wurtzite aluminum nitride, defect pair of silicon on the aluminum site and oxygen on the nitrogen site, charge +1, spin 1/2, about Cs symmetry, nucleus: N with 1 Si at 1.78 Å and 3 Al at 1.92 to 1.95 Å, 1.78 Å from the atom with the most spin, mean of 2 alike by r2SCAN on HSE06 geometries (remark: this charge is never the stable one) => C_Q(¹⁴N) 1.03 MHz, net spin within the atom's Voronoi cell 0.060 electrons
vanadium trialuminide (space group No. 139), anti-site disordering, D0₂₂, LRO parameter 0.00 on a scale from 0 (random) to 1 (ordered), ferromagnetic initial moments by DFT-PBEsol (remark: a cell changed shape, which a film might not allow) => atomic RMSD from ideal lattice sites 0.11 angstrom, max. principal strain vs. ideal crystal of equal volume, any cell, ±2 % points 6.4 %
grain boundary diffusion of B in bcc Mo along the Σ5(210)[001] symmetric tilt boundary by RPBE (remark: the same calculation in r2SCAN missed its lab check; may depend on the cell's width) => energy change on segregation from the lowest-energy site in bulk Mo (negative if energetically favourable) -3.00 eV
germanium (space group No. 227), periodically ordered alloy containing 1 Be_Ge per 16 Ge lattice sites, R3m Ge15Be cell, zero net charge, [111] tensile loading, transverse and shear stresses relaxed by DFT-r2SCAN => ε_trans (⊥ load, ⊥ [1-10]) at ε_axial = +15% -2.2 %, ε_trans (⊥ load, ⊥ [1-10]) at ε_axial = +17.5% -2.3 %, ε_trans (⊥ load, ⊥ [1-10]) at ε_axial = +20% -2.5 %, ε_trans (⊥ load, ⊥ [1-10]) at ε_axial = +21.1% -2.4 %, ε_trans (⊥ load, ⊥ [1-10]) at ε_axial = +22.5% -2.4 %, ε_trans (⊥ load, ⊥ [1-10]) at ε_axial = +25% -0.1 %
hydrolysis of the Ti-O bond of Ti(OH)3-OSi(OH)3 under acidic conditions with H3O⁺ in aqueous solution (cluster model of a silicate of Ti), 3 additional explicit water molecules, 1 M etchant, hydrolysis by ωB97M-V/C-PCM//B3LYP-D4 (remark: this method missed its lab check; the metal has fewer neighbors than in many solids, so may react far more easily than its film; the metal may hold too few waters; ωB97M-V's barriers on metals are below measured ones; forms with a further bridge, which can be much lower, were left out) => Gibbs free energy barrier at 25 °C (largest rise from the reactants or any preceding minimum) 44.5 kJ mol⁻¹, lg(k/s⁻¹) per bond from Eyring theory at 25 °C and c(etchant) = 1 mol/L 5.0
a-Ga-Zn-O (cation ratio Ga:Zn = 5:1), O atom (neighbours Ga at 1.83 Å (which has 4 O), Zn at 1.91 Å (3 O), Ga at 1.99 Å (5 O); 2.87 Å from the defect) at an O vacancy holding one H (charge +1; as H on metal; the missing O was bonded to 2 Ga and 1 Zn; nearest metals Ga at 2.0 Å, Ga at 2.0 Å, Zn at 2.6 Å, Ga at 3.1 Å and Ga at 3.3 Å) by DFT-r2SCAN (remark: not checked against measurements; a learned potential made the glass; without the cell's charged background, about 0.2 eV higher per unit of positive charge; with the core hole its sign may differ) => initial-state contribution to the O 1s binding energy shift from the average over O atoms in the defect-free film 0.31 eV, initial-state O 1s core-level binding energy shift relative to the same atom in the defect-free structure 0.45 eV
O solute at the Al Σ5(310)[001] STGB (fcc), solute coverage 0.99 atoms/nm² by RPBE (remark: the same calculation in r2SCAN missed its lab check) => solute segregation energy from its most stable site in bulk Al to the most favourable segregation site (negative for exothermic segregation) -0.13 eV
Si(100)-(2×1), with one H on each dimer atom, reaction Si-H* + PO(OMe)3 → Si-PO(OMe)2* + MeOH (ligand exchange on a hydrogen-ended surface), 1.18 nm² cell by HSE06-D3(BJ)//r2SCAN+rVV10 (remark: not checked against measurements) => reactant adsorption energy (negative if bound) -0.58 eV, net energy change from isolated reactants to isolated products 0.12 eV, energy change on going from infinitely separated reactants to surface-bound products, before any desorb -0.11 eV, desorption energy E_des of the gaseous product 0.23 eV
amorphous Ga-Zn oxide (Ga:Zn = 2:1), O atom (bonded to 3 Ga; 3.51 Å from the defect) at an O vacancy holding one H (charge -1; as H on metal; the missing O was bonded to 2 Ga and 2 Zn; nearest metals Ga at 1.8 Å, Zn at 2.1 Å, Zn at 2.1 Å, Ga at 2.4 Å and Ga at 3.3 Å) by HSE06 on r2SCAN geometries (remark: such values missed their lab check; a learned potential made the glass; metals trap two of the electrons; includes a lasting rearrangement of the glass) => ¹⁷O quadrupolar coupling constant C_Q 6.54 MHz
β-phase Si3N4 (0001) surface with areal densities of 6.0 NH2/nm² and 6.0 NH/nm², band of the scissor of NH2 bonded to Ru and Si (one mode per cell) at the reacting site after the step Ru(dmbd)(CO)3 → Ru(dmbd)(CO)2* + CO (dmbd = 2,3-dimethylbutadiene), simulation cell of 1.5 nm² by r2SCAN+rVV10 (remark: not checked against measurements; the product may have lower forms) => IR intensity per cell with the field normal to the surface 3.0 km/mol
reactant complex (RC) for the ligand-exchange reaction WO2Cl2 + Ga(CH3)3 → WO2(CH3)Cl + Ga(CH3)2Cl in the gas phase, multiplicity: singlet by ωB97X-D3(BJ) => entropy relative to the separated reactants at 298 K and 1 bar -190.4 J/(mol K), O–Ga distance for the extra bond between the two reactants 2.09 angstrom, bond order (Mayer) of the additional O···Ga bonding interaction between the reactants 0.33, sum of Hirshfeld atomic charges Σq over the fragment from reactant 1 -0.02 e
gaseous MoCl(PMe3)2, name: chlorobis(trimethylphosphine)molybdenum by binary-encounter-Bethe (BEB) theory on G0W0 levels//ωB97X-D3(BJ) (remark: not checked against measurements) => 50 eV total electron ionisation (EI) cross-section 39.1 Å², 70 eV total electron ionisation (EI) cross-section 39.9 Å², 100 eV total electron ionisation (EI) cross-section 37.8 Å², 200 eV total electron ionisation (EI) cross-section 28.8 Å², 500 eV total electron ionisation (EI) cross-section 16.4 Å², 1000 eV total electron ionisation (EI) cross-section 9.81 Å²
indium gallium zinc oxide (space group No. 160), calcium on the zinc site, modeled as ordered, uncharged defects at 1E20/cm³ by HSE06 (partly with r2SCAN force constants) + T-matrix and Boltzmann transport (remark: the same calculation in r2SCAN missed its lab check; the real, disordered material conducts heat much less well) => mean inverse phonon lifetime at 1.5 THz from the defect mass difference alone 0.070 ns⁻¹
rutile TiO2 (space group P42/mnm), Ni on Ti's site, charge -2, spin 1, about D2h symmetry, nucleus: Ti with 6 O at 1.87 to 2.00 Å, 3.54 Å from the atom with the most spin, mean of 4 alike by DFT-HSE06 (remark: not checked against measurements) => ⁴⁷Ti quadrupolar coupling constant -24.0 MHz, nuclear quadrupole coupling asymmetry η 0.47
antiferrodistortive strontium titanate, defect pair of a vacancy on the oxygen sublattice and magnesium on the titanium site, charge +1, spin 1/2, on the O site with 4 Sr and 2 Ti at a mean 2.49 Å, about C1 symmetry, nucleus: Mg with 5 O at 1.94 to 2.01 Å, part of the defect, 4.21 Å from the atom with the most spin by PBEsol on HSE06 geometries (remark: this charge is never the stable one; some of the distortion may be the host's own) => ²⁵Mg quadrupolar coupling constant C_Q 9.20 MHz, net spin within the atom's Voronoi cell 0.000 electrons
pristine Cu(111), surface Cu atom (bonded to 9 Cu, and to N of the adsorbate; 0.3 Å above the adsorbate-free surface's top heavy atom; Cu-Cu 2.53 to 2.67 Å, Cu-adsorbate N 2.10 Å; one of 2 alike) beside intact adsorbed W(NtBu)2(NMe2)2, adsorbed at a surface density of 0.67 × 10¹⁴ per cm² by RPBE ΔSCF on r2SCAN+rVV10 geometries (remark: its lab check passed, but had no case like this) => Cu 2p3/2 binding energy (referenced to the Fermi level, calibrated to one measured line) 932.69 eV, Cu 2p3/2 CLS relative to the substrate component -0.12 eV
amorphous SiO2 with 4.1 OH per nm², band of the O-H stretch of OH bonded to Hf (one mode per cell) at the reacting site after the step (O)2HfCl2* + H2O → (O)2HfCl(OH)* + HCl (earlier: HfCl4 binds at O-H and loses Cl as HCl, then the grafted group loses Cl as HCl to another O-H), 1.5 nm² cell by rev-vdW-DF2 (remark: one small patch, and a learned potential made the glass; the product may have lower forms) => average length of the bonds undergoing the stretching vibration 0.967 angstrom
otherwise clean (110)-oriented AlSb surface, reaction CH3* + H* → CH4(g) (recombinative desorption) at two top atoms that face each other across a trough (Al-CH3 and Sb-H), surface supercell of 1.61 nm² by rev-vdW-DF2//r2SCAN+rVV10 (remark: r2SCAN+rVV10 missed its lab check on barriers) => activation barrier 0.99 eV, E_b,rev referenced to the adsorbed products 1.70 eV
amorphous In-Ga-Zn oxide (In:Ga:Zn = 2:1:1), O atom (bonded to 3 In; 3.82 Å from the defect) at an O vacancy (charge 0; the missing O was bonded to 1 In and 2 Ga; nearest metals In at 1.6 Å, Ga at 1.7 Å, Ga at 2.2 Å, Zn at 3.4 Å and Zn at 3.5 Å) by DFT-r2SCAN (remark: such values missed their lab check; a learned potential made the glass) => ¹⁷O quadrupolar coupling constant C_Q 4.39 MHz, asymmetry parameter of the nuclear quadrupole interaction 0.51
theta-Al2O3 (space group C2/m), Ga on Al's site next to a vacancy of O, charge -1, spin 1/2, on the Al site with 4 O at a mean 1.77 Å and the O site with 3 Al at a mean 1.79 Å, about C1 symmetry, nucleus: O with 4 Al at 1.79 to 2.03 Å, 2.03 Å from the atom with the most spin by DFT-HSE06 => ¹⁷O Fermi contact term -63.7 MHz, A_dip(¹⁷O) (A∥ = A_iso + 2A_dip) -5.55 MHz, nuclear quadrupole coupling constant of ¹⁷O -1.29 MHz, nuclear quadrupole coupling asymmetry η 0.31, net spin within the atom's Voronoi cell 0.052 electrons, atomic s spin population ρ_s (PAW sphere) 0.007 electrons
dissociation of CO from adsorbed Rh(acac)(CO)2, leaving Rh(acac)(CO)* and CO*, on Rh(211) with 7.9 O per nm² precovered, 1.78 nm² cell, acac: acetylacetonate by rev-vdW-DF2 (remark: this method missed its lab check on clean surfaces' barriers; it binds differently on the clean surface) => ΔE_TS relative to the clean surface (gas-phase reference for both) 3.31 eV
one S atom on free-standing graphene with a trivacancy by rev-vdW-DF2 on r2SCAN+rVV10 geometries (remark: r2SCAN+rVV10 missed the one such barrier measured; bonds of the sheet break open; the top is a crossing of two spin states, not a saddle; partly strain, at r2SCAN+rVV10's lattice constant) => energy of the penetration transition state with respect to the isolated atom -5.40 eV, energy at the highest point of the path through the sheet, relative to an adatom on the pristine sheet -4.56 eV
wurtzite gallium nitride (space group No. 186), defect pair of manganese on the gallium site and fluorine on the nitrogen site, charge +2, spin 2, about Cs symmetry, nucleus: Ga with 4 N at 1.94 to 1.98 Å, 3.14 Å from the atom with the most spin, mean of 2 alike by DD-PBE0 on HSE06 geometries => e²qQ/h for ⁶⁹Ga 10.3 MHz, net spin within the atom's Voronoi cell 0.010 electrons
bare Ru(0001) surface, band of the rock of CH2 bonded to C and two Ru (mixed with the twist of CH2 bonded to C and two Ru; wag of CH2 bonded to C and two Ru; the 2nd highest in wavenumber of 3 such; one mode per cell) at the reacting site after the step Et* → CH2=CH2* + H* (earlier: Et is adsorbed alone), simulation cell of 1.0 nm² by DFT-PBEsol (remark: such values missed their lab check in r2SCAN+rVV10; the product may have lower forms) => harmonic normal-mode frequency 758 1/cm